Calculated properties

tin-doped anatase TiO2 (I41/amd), 1.56% Ti-site substitution, 4.6×10²⁰ cm⁻³, neutral impurities periodically arranged on sites of -42m symmetry, cell dimensions from r2SCAN for the undoped crystal by r²SCAN (remark: not checked against measurements) -> interatomic distance from Sn averaged over its first nearest neighbors (1NN) 2.027 Å, length of the shortest bond to tin 2.009 Å, longest Sn nearest-neighbor bond length 2.062 Å, distance of Sn from the ideal lattice position 0.00 Å, mean undoped-host bond length at the substitution site 1.951 Å
Sn_Mg-doped MgZnO2 (Pmc21) at 12.5% site fraction, 2.6×10²¹ Sn/cm³, ordered alloy, periodic array of neutral dopants, at the undoped r2SCAN lattice, site symmetry m by r²SCAN (remark: not checked against measurements; the host is distorted throughout the cell) -> interatomic distance from Sn averaged over its first nearest neighbors (1NN) 2.274 Å, length of the shortest bond to tin 2.108 Å, longest Sn nearest-neighbor bond length 2.752 Å, distance of Sn from the ideal lattice position 0.13 Å, mean undoped-host bond length at the substitution site 1.964 Å
AlN (P63mc) with Sn on 6.25% of the Al sites (3.0×10²¹ cm⁻³), periodic array of neutral dopants, at the undoped r2SCAN lattice, site symmetry 3m by r²SCAN (remark: not checked against measurements) -> interatomic distance from Sn averaged over its first nearest neighbors (1NN) 2.122 Å, length of the shortest bond to tin 2.081 Å, longest Sn nearest-neighbor bond length 2.245 Å, distance of Sn from the ideal lattice position 0.08 Å, magnetic moment per impurity atom 0.88 μ_B, mean undoped-host bond length at the substitution site 1.891 Å